Calculated properties

r2SCAN with HSE06 band edges predicts that Ti_Si in zircon-type ZrSiO4 (remark: this method missed its lab check on levels) has a ZPL (h⁺ capture at q = -1) of 5.57 eV, a Franck-Condon shift dFC for capture of a hole by a center of charge -1 of 0.83 eV, a mean phonon energy ħω for hole capture at q = -1 of 97 meV, a lower limit of the Huang-Rhys parameter for hole capture at q = -1 of 8.6, a classical energy barrier for hole capture by multiphonon emission at charge -1 of 6.72 eV and a free-to-bound emission linewidth at 300 K (hole capture in charge state -1) of 0.69 eV.
r²SCAN predicts that an In atom (bonded to 5 O; to 6 O without the defect; 2.40 Å from the defect) at an O vacancy (charge +2; the missing O was bonded to 3 In and 1 Zn; nearest metals Zn at 2.0 Å, In at 2.4 Å, In at 2.5 Å, In at 2.6 Å and In at 3.3 Å) in a-InZnO (In:Zn = 2:1) (remark: not checked against measurements; a learned potential made the glass; without the cell's charged background, about 0.2 eV higher per unit of positive charge; with the core hole its sign may differ) has an In 1s BE shift (initial state only) vs. mean In BE of the defect-free film of 0.09 eV and an initial-state chemical shift of the In 1s XPS binding energy from the same atom's defect-free value of 0.49 eV.
RPBE on r2SCAN geometries gives Zr_V in vanadium aluminum carbide (V2AlC) (P63/mmc, hexagonal) (remark: not checked against measurements) a Zr impurity formation energy, referenced to bulk Zr and bulk V of 0.49 eV.
r²SCAN predicts that Re_Al in intermetallic Mo3Al (Pm-3n, cubic) has a Re Bader charge of -0.86 e, a μ(Re) of 0 μB, a relaxation volume of 2.8 Å^3 and a minimum Re-Mo distance of 2.77 Å.
HSE predicts that Mn_Si in zinc blende Si0.5Ge0.5 (F-43m, cubic) (an ordered alloy, charge 0, spin 3/2, about C3v symmetry, nucleus: Si with 4 Ge at 2.37 to 2.40 Å, 4.01 Å from the atom with the most spin, mean of 3 alike) (remark: may be spin-contaminated; sensitive to the k-mesh; the isotropic part lacks core polarization) has a smallest-magnitude principal value of the ²⁹Si hyperfine tensor of -7.10 MHz, a median-magnitude eigenvalue of A(²⁹Si) of -7.20 MHz and a ²⁹Si principal hyperfine coupling constant of largest magnitude of -9.44 MHz.
r2SCAN-D4/SMD//B3LYP-D4 gives the aqueous cleavage of the Si-Si bond of Si(OH)2-Si on an edge of a ten-atom cage cut from silicon and capped with H, as on a (100) face (a cluster model of silicon) by water (helped by H3PO4) (3 further explicit waters, etchant at 1 mol/L, associative path) (remark: this method missed its lab check) a ΔGRC relative to isolated reactants (T = 25 °C) of 10.3 kJ/mol, a ΔG‡(TS1) vs. separated reactants (Si–O formation, 25 °C) of 66.9 kJ/mol, a relative Gibbs energy of intermediate 1 (adduct, 25 °C, separated reactants = 0) of 61.5 kJ/mol, a relative Gibbs free energy of transition state 2 at 25 °C (Si–Si bond cleavage and H transfer, separated reactants taken as zero) of 76.3 kJ/mol, a Gibbs free energy of the second intermediate (bond cleaved, new group on the central atom) relative to the separated reactants at 25 °C of 63.6 kJ/mol and a Gibbs energy ΔG of transition state 3 (hydrogen transfer step) with respect to infinitely separated reactants at 25 °C of 53.7 kJ/mol.
GGA-PBEsol gives a single Zr adatom on Zn(0001) (remark: the same calculation in r2SCAN+rVV10 missed its lab check on barriers) an adatom migration barrier for hopping in the most favourable direction of 0.967 eV.
harmonic transition-state theory on rev-vdW-DF2 predicts that the reaction Mo(CH2CHCH2)Cp(CO)2* + O* → Mo(CH2CHCH2)Cp(CO)* + CO2* on Mo(110) precovered with 9.1 O per nm² (1.75 nm² cell) (remark: this method missed its lab check on clean surfaces' barriers; the barrier may be too high, as the path starts above the reactants' lowest state; a lower path, on which other bonds change too, may exist; no saddle, and the path may rise further; may be too fast, as any rise to the separated fragments isn't counted) has a log10 of the forward rate constant in s⁻¹ at 200 °C, per site at unit coverages of -6.2, a log10 of the forward rate constant in s⁻¹ at 300 °C, per site at unit coverages of -2.8 and a log10 of the forward rate constant in s⁻¹ at 400 °C, per site at unit coverages of -0.4.
optB86b-vdW predicts that a stack of MoSe2, WSe2 and WSe2 (bottom to top) in AbA BcB CaC stacking (stacking written from the bottom layer up, anion sites capitalized, lattice mismatch fully accommodated by strain) (remark: not checked against measurements; sensitive to the choice of valence shells) has an areal binding energy per interlayer interface of 24.74 meV/Å².
GGA-PBEsol predicts that a single Fe adatom on α-cristobalite SiO2(101) with 4.9 single silanols per nm² (unreacted with the surface) (remark: the same calculation in r2SCAN+rVV10 missed its lab check) has an adsorption energy relative to the isolated gas-phase atom (positive = exothermic) of 0.77 eV.
HSE predicts that an O vacancy with added S near the interface of amorphous Al2O3 on β-Ga2O3(-201) (within non-crystalline Al2O3, 1.1 Å from interface no. 1) (remark: one site in one model; a lower structure may be missing; the passivant doesn't stay bonded at the defect; includes a wider rearrangement of the stack; its depth differs with its charge; not checked against measurements) has a binding energy (positive if bound) relative to a free S atom (Fermi level at the VBM of β-Ga2O3) of 9.66 eV and a binding energy (positive if bound) relative to a free S atom (Fermi level at mid-gap of β-Ga2O3) of 2.21 eV.
r2SCAN+rVV10 predicts that the reaction O-H* + HfCp(NMe2)3 → O-Hf(C5H5)(NMe2)2* + HNMe2 (first ligand exchange) on hydroxylated hexagonal La2O3(0001), with 10.0 OH per nm² (cell area 1.20 nm²) has a top of the slab's occupied states referenced to vacuum after the step once any gaseous product has left of -4.60 eV, a slab ε_LUMO referenced to the vacuum level (after the step, any evolved gas removed) of -0.89 eV and a Δμz per cell (z outward, surface after the step minus surface before, any gaseous product removed) of -0.13 e Å.
harmonic transition-state theory on r2SCAN+rVV10//rev-vdW-DF2 gives the reaction SiH4* + Br* → SiH3* + HBr* on Si-terminated NbSi2(10-12) precovered with 6.5 Br per nm² (1.53 nm² cell) (remark: the same calculation in rev-vdW-DF2 missed its lab check on clean surfaces' barriers; the surface itself rearranges; the barrier may be too high, as the path starts above the reactants' lowest state; the layer rearranges into a higher form than its reference, and a lower one may exist) a log10 of the forward rate constant in s⁻¹ at 200 °C, per site at unit coverages of -10.2, a log10 of the forward rate constant in s⁻¹ at 300 °C, per site at unit coverages of -6.4, a log10 of the forward rate constant in s⁻¹ at 400 °C, per site at unit coverages of -3.7 and a log10(k_rev/s⁻¹) at 300 °C, per site at unit coverages of -1.5.
ωB97M-V//r2SCAN+rVV10 gives the reaction Hf(Me2amd)3* + F* → Hf vacancy + HfF(Me2amd)3(g) (Me2amd = N,N'-dimethylacetamidinate) at a top Hf atom (originally bonded to 6 F) on non-crystalline HfF4 (1.39 nm² supercell) (remark: not checked against measurements; a state may be metastable; one site of one small amorphous model) a desorption energy of the volatile etch product of 3.18 eV.
PW6B95-D3(BJ)//ωB97X-D3(BJ) gives the gas-phase adduct of MoCl4 with SiHCl3 preceding oxidative addition to form MoH(SiCl3)Cl4 (multiplicity = 3) (remark: not checked against measurements) a H_rel (298 K, separated reactants as zero) of -13.9 kJ/mol.
r2SCAN+rVV10 gives the reaction GeH3SiH3(g) → GeH2SiH3* + H* (dissociative adsorption) at the two atoms of one dimer (bare Si and bare Si) on otherwise Cl-covered Si(001)-2×1 (2.36 nm² cell) a ZPE correction to the activation energy relative to the adsorbed state of 0.00 eV, a ZPE(TS) − ZPE(separated reactants) of 0.00 eV, a ZPE correction to the pre-reaction adsorption energy of 0.01 eV and a ZPE contribution to the product energy relative to the separated reactants of 0.06 eV.
binary-encounter-Bethe (BEB) theory on G0W0 levels//ωB97X-D3(BJ) predicts that gaseous SnH(CF3) (name: hydrido(trifluoromethyl)tin) (remark: not checked against measurements) has a peak position of the electron-impact ionization cross section of 88 eV.
HSE predicts that Be_Si in 3C-SiC (F-43m, cubic) (3C polytype, charge -1, spin 1/2, about C3v symmetry, nucleus: Si with 4 C at 1.86 to 1.90 Å, 4.87 Å from the atom with the most spin, mean of 3 alike) has a Voronoi atomic spin population ρ of 0.007 electrons, a local s-channel spin population (PAW-sphere projection) of 0.001 electrons, a local p-channel spin population (PAW-sphere projection) of 0.004 electrons and an integrated d spin density inside the atomic PAW sphere of 0.002 electrons.
r2SCAN ΔSCF gives a-GaZnO (Ga:Zn = 1:1) (defect-free quenched configuration #4) (remark: such values missed their lab check; a learned potential made the glass) an offset of the mean oxygen 1s minus gallium 2p binding-energy difference from the crystalline beta-Ga2O3 value of -0.09 eV and a change in the average core-level separation Eb(O 1s) − Eb(Zn 2p) compared with the ZnO crystal of -0.14 eV.
r2SCAN+rVV10 predicts that O/Au(111) with 6.9 O atoms nm⁻² adsorbed on the originally clean surface (0.87 nm² supercell) (remark: a rebuilt layer, which a real surface needn't reach) has a number of cleaved back bonds in the supercell of 10.
r²SCAN gives the 16 O atoms (those within 4 Å of the defect) at an O vacancy with one H 2.4 Å away (charge -1; as H on metal; the missing O was bonded to 2 In, 1 Ga and 1 Zn; the metals nearest to the vacant site are In at 1.7 Å, Ga at 1.9 Å, Zn at 2.3 Å, In at 2.6 Å and Zn at 3.4 Å) in amorphous In-Ga-Zn oxide (In:Ga:Zn = 1:3:6) (remark: not checked against measurements; a learned potential made the glass; it may ionize in a larger cell; metals trap two of the electrons, and in HSE06 such forms are almost never as stable as charge +1; without the cell's charged background, about 0.2 eV higher per unit of positive charge) a mean O 1s binding energy shift in the initial-state approximation, relative to the same atoms without the defect of -0.09 eV.
HSE predicts that Pt_Al in 2H-AlN (charge +2, spin 1/2, about Cs symmetry, nucleus: N with 3 Al at 1.94 to 1.95 Å and 1 Pt at 1.97 Å, 1.97 Å from the atom with the most spin) has a principal component of A(¹⁴N) with the smallest absolute value of -2.49 MHz, an intermediate-magnitude principal value of the ¹⁴N hyperfine tensor of -4.24 MHz, a ¹⁴N hyperfine A-tensor eigenvalue with the largest absolute value of 9.91 MHz and a part of the ¹⁴N hyperfine constant a_iso due to core-electron spin polarization of -3.84 MHz.
HSE06 ΔSCF on r2SCAN+rVV10 geometries predicts that a C atom (bonded to 3 H and C; one of 9 alike) of intact adsorbed Ta(NtBu)(NEt2)3 on bare β-Si3N4(0001) (coverage 0.67 per nm²) (remark: its lab check passed, but had no case like this; the surface is metastable, as it has a lower form) has a C 1s core ionization energy (relative to the vacuum level of the surface with no adsorbate, calibrated using one experimental peak) of 290.69 eV.
LDA on r2SCAN+rVV10 geometries gives a substrate-free film of 6 cation layers cut parallel to (0001) from a wurtzite-type ZnO crystal (P63mc) ((2×2) surface cell, NH2⁻ on the positive face and H⁺ on the negative face, 1 of each added per 36 Å²) (remark: not checked against measurements; unsure, as the film's gap is nearly or fully closed in r2SCAN+rVV10; includes the effect of the field from its faces' net charge) a surface excess energy per unit area relative to the parent crystal and gaseous NH3 at 0 K, averaged over both sides of 0.979 J m-2 and an excess energy over bulk wurtzite (space group P63mc) and isolated NH3 at 0 K of 184.1 meV per cation.
HSE predicts that an N vacancy near the interface of pseudomorphic Al0.5Ga0.5N on GaN(0001) (4.2 Å deep in GaN from interface 1, the Ga-polar (0001) face of GaN in contact with Al0.5Ga0.5N, 4-fold Ga coordinated) (remark: one site in one model) has a net spin moment, q = 0 of 1 μB, a closest Ga–Ga distance across the vacancy at charge 0 of 2.93 Å and a largest Hirshfeld-projected spin on any one atom, an Ga atom, charge state 0 of 0.15 μB.
optB88-vdW//rev-vdW-DF2 gives SiH2I2(ad) → SiH2I(ad) + I(ad) on Co/Si-terminated CoSi(100) precovered with 8.5 × 10¹⁴ Cl atoms/cm² (supercell area of 1.17 nm²) (remark: the same calculation in rev-vdW-DF2 missed its lab check on clean surfaces' barriers; the saddle has no imaginary mode on a rigid slab; the surface itself rearranges; the layer rearranges into a higher form than its reference, and a lower one may exist; the barrier may be too low, as DFT didn't follow the whole path) a transition-state energy referenced to the vapor-phase reactant of 2.08 eV.
r2SCAN on HSE06 geometries gives the Cu_i–Zn_Al center in α-Al2O3 (charge +1, spin 1/2, about C1 symmetry, nucleus: O with 3 Al at 1.85 to 2.03 Å, 1 Cu at 1.96 Å and 1 Zn at 2.13 Å, 1.96 Å from the atom with the most spin) (remark: in a test radical the isotropic part was over 25% off the all-electron value) an isotropic ¹⁷O HFCC of -36.2 MHz and a ¹⁷O dipolar hyperfine coupling T (A∥ = a_iso + 2T) of -16.4 MHz.
r2SCAN+rVV10 gives a supported antimony cluster of 3 atoms on uncovered CoSi2(111) (Si-Co-Si trilayer-terminated) (most stable isomer lying flat on the surface) a smallest Sb-Sb separation within the cluster of 3.05 Å, a shortest interatomic distance to Co in the surface of 2.56 Å, an overall charge state of the cluster from Bader charge analysis of 0.43 e, a net spin magnetization of the cluster by Hirshfeld partitioning of 0.0 μB and a cluster adhesion energy referenced to the unrelaxed gas-phase cluster in its supported shape (positive means bound) of 7.13 eV.
PBEsol ΔSCF on HSE06 geometries gives an As atom (bonded to 1 Ga at 2.42 Å, 1 Al at 2.57 Å and 1 In at 2.69 Å; 4.2 Å from the defect's centre; 0.6 Å into the In0.5Ga0.5As from the interface) at an As dangling bond (backed by one As, one Ga and one In) with O in place of the As (charge -2; 1.6 Å into the In0.5Ga0.5As from the interface) in a stack of Al2O3 on the As-terminated In0.5Ga0.5As(001) surface (remark: atoms' shifts narrowly missed their lab check; one small model of the interface; the alloy is an ordered stand-in; includes a wider rearrangement of the stack) an As 3d binding energy shift with respect to the same atom without the defect of -0.97 eV, an initial-state component of the As 3d CLS vs. the same atom in the defect-free cell of -1.02 eV and an As 3d chemical shift due to final-state effects, relative to the same atom in the defect-free system of 0.05 eV.
HSE predicts that an interstitial O atom close to the interface between SiO2 and 4H-SiC(1-100) (in a-SiO2, 0.1 Å from interface 2, nearest neighbours 3 Si (q = +2) and 2 Si (q = -2), EF at the top of the 4H-SiC valence band, vs. O2 molecules) (remark: one site in one model; includes a wider rearrangement of the stack; the defect moves or rebonds away from this site; not checked against measurements) has a ΔHf (q = +1) of -2.48 eV.
PBEsol ΔSCF on r2SCAN geometries gives an N atom (bonded to 5 Ti at 2.06 to 2.10 Å; 2.2 Å from the defect's centre; 4.3 Å into the electrode from the electrode's outer plane) at a Ti vacancy (4.3 Å into the electrode from the electrode's outer plane) in a stack of metal-insulator-metal stack of monoclinic (010) ZrO2 with (001) TiN electrodes and an additional oxygen dose of 5.5 × 10¹⁴ atoms/cm² (remark: atoms' shifts narrowly missed their lab check; one small model of the interface) a N 1s binding energy shift with respect to the same atom without the defect of -0.61 eV, an initial-state component of the N 1s CLS vs. the same atom in the defect-free cell of -0.56 eV and a N 1s chemical shift due to final-state effects, relative to the same atom in the defect-free system of -0.05 eV.
r²SCAN predicts that a Ga atom (bonded to 4 O and 1 H; to 4 O without the defect; 1.70 Å from the defect) at an O vacancy holding one H (charge +1; as H on metal; the missing O was bonded to 3 Ga; nearest metals Ga at 1.7 Å, Ga at 2.1 Å, Ga at 2.3 Å, Ga at 3.3 Å and Ga at 3.3 Å) in amorphous Ga2O3 (a-Ga2O3) (remark: such values missed their lab check; a learned potential made the glass) has a ⁷¹Ga NMR quadrupolar coupling parameter C_Q of 15.3 MHz and an asymmetry parameter η of the electric field gradient tensor of 0.69.